Computed values

At the WC level, NiRuSi4 in P4/mmm shows a density of states within about 0.4 eV of the Fermi energy of 0.325 states/eV per atom.
At the rev-vdW-DF2 level, an I atom occupying a Te lattice site in CdI2-type IrTe2 (substitution level 1/18) (remark: doubtful: it includes the strain energy of another functional's geometry) shows a substitution energy E_sub of -0.02 eV.
At the PBEsol level, neutral antisite Al on the Te sublattice in CuAlTe2 in R-3m, rhombohedral (periodic cell with 28 atoms) shows a mean radial shift ⟨Δr⟩ of the defect's first neighbours (negative if inward) of 0.056 Å and a max. displacement of host atoms of 0.071 Å.
According to PBE, the (110) K3GaP2 surface in C2/c, monoclinic (21.8 Å thick film) has a surface formation energy of 0.20 J/m2.
According to vdW-DF, the (0001) β-Si3N4 surface (7.3 Å thick film) has an ionization energy of 5.81 eV.
According to LDA, the (110) β-SiC surface (6.2 Å layer with hydrogen surface passivation) has a conduction band minimum below the vacuum level of 2.93 eV.
According to PBE+D3(BJ), TiCl4 in P2/c has a computed energy gap of 2.40 eV.
According to PBE, the (100) surface of PdNiGeSi in Pmn21 (6.9 Å film) (remark: doubtful: it includes the strain energy of another functional's geometry) has a surface formation energy of 1.38 J/m2.
According to PBE+D3(BJ), a neutral missing Se atom (site 3 of 4) in Ga3Se2S in Cm, monoclinic (periodic cell with 36 atoms) has a computed largest gap near E_F of 0.436 eV and a computed energy gap between occupied and unoccupied states of 0.436 eV.
At the PBE level, InGaP2 in R-3m shows a density of states within about 0.4 eV of the Fermi energy of 0.466 states/eV per atom.
At the PBEsol level, the (100) InGa2N3 surface in Cmc2_1, orthorhombic (9.9 Å thick film) shows a surface formation energy of 1.75 J/m2.
According to PBEsol, neutral interstitial Li in B2 CsBr (32-atom supercell, Br-rich conditions) has a defect formation energy of 2.24 eV.
According to EAM (force field), the (010) Ta2W2Mo surface in Fmm2, orthorhombic (9.1 Å thick film) has a surface formation energy of 2.24 J/m2.
According to LDA, a sheet of TiSn2Se6 in R-3, rhombohedral (1 monolayer) has a density of states within about 0.2 eV of the Fermi energy of 0.409 states/eV per atom.
At the PBEsol level, neutral interstitial C in Ti8N5 in P-4m2, tetragonal (26-atom supercell, Ti-rich conditions) shows a defect formation energy of -1.74 eV.
At the PBEsol level, the (10-10) CoCuSn2 surface in P-3m1, trigonal (3.4 Å thick film) shows a surface formation energy of 1.21 J/m2.
According to rev-vdW-DF2, W2MoS3Se3 in Cm, monoclinic (remark: doubtful) has an electron band mass of 0.60 m_0.
According to PBEsol+D3(BJ), CaPbI4 in P2/m, monoclinic has an ω_max(Γ) of the simulation cell of 213.0 cm-1 and an energy relative to the composition-weighted average of PbI2 and CaI2 in their P-3m1 forms of 0.573 meV per atom.
At the PBEsol level, a (110) film of NiFe (about 9 Å thick ({100} on the underlying cubic axes), with Cu for the outermost Fe) shows a density of states within about 0.2 eV of the Fermi energy of 0.836 states/eV per atom, a spin polarization P close to the Fermi level of -53.27 % and a largest atomic spin magnetic moment of 2.661 μ_B.
At the PBEsol level, neutral interstitial S in Cd2SSe in P3m1, trigonal (36 atoms per supercell, pure elements as reference) shows a defect formation energy of 1.36 eV.
According to r2SCAN, a S atom occupying a N lattice site (site 1 of 2) in Hf2CN in P2/m, monoclinic (substitution level 1/6) has an a of 5.684 Å, a b-axis length of 3.273 Å, a c-axis length of 8.018 Å, an average distance from the impurity site to the 6 nearest atoms of 2.460 Å and a relative change in mean atomic volume of 3.844 %.
At the r2SCAN level, NbWTi2O8 in Pm shows a density of states within about 0.4 eV of the Fermi energy of 0.410 states/eV per atom.
According to LAK, the (001) Al4GeO8 surface in C2/m, monoclinic (22.8 Å thick film) has an ionization energy of 6.90 eV.
According to BLYP, the (010) Nb2SC surface in Imm2, orthorhombic (4.8 Å thick film) has a density of states within about 0.2 eV of the Fermi energy of 0.729 states/eV per atom.
At the HSE06@PBE level, monoclinic Ag2CO3 shows a computed minimum direct band gap of 2.598 eV.
At the LDA level, neutral interstitial B in OsO2 in P4_2/mnm, tetragonal (24-atom supercell, O-rich conditions) (remark: doubtful: it includes the strain energy of another functional's geometry) shows a defect formation energy of 0.78 eV.
According to MACE-MPA-0 (machine-learned potential), the (10-10) CaMgS2 surface in R-3m, rhombohedral (5.6 Å thick film) has a surface formation energy of 0.81 J/m2.
At the r2SCAN level, a (110) film of PdHg (about 11 Å thick, with In for the outermost Hg) shows an electron work function of 4.46 eV.
At the revPBE level, the (100) Pb5Se3Te2 surface in C2/m, monoclinic (19.4 Å thick film) shows a computed minimum direct band gap of 0.616 eV.
At the MACE-MPA-0+D3(BJ) (machine-learned potential) level, an O atom occupying a N lattice site (site 2 of 2) in In3NP2 in Pm, monoclinic (substitution level 1/4) shows a substitution energy E_sub of -2.49 eV.
At the AM05 level, MoP in P3m1, trigonal shows a density of states within about 0.4 eV of the Fermi energy of 0.417 states/eV per atom.
According to HSE06@PBE, a Sn atom occupying an Al lattice site (site 1 of 4) in Al4Te2SeS in Pm, monoclinic (with 6.25% tin and +0.5% equibiaxial strain parallel to (100) in the ordered crystal's frame) has a computed energy gap between occupied and unoccupied states of 0.659 eV, a total spin magnetic moment of the cell of 1 μ_B and a largest atomic spin magnetic moment of 0.149 μ_B.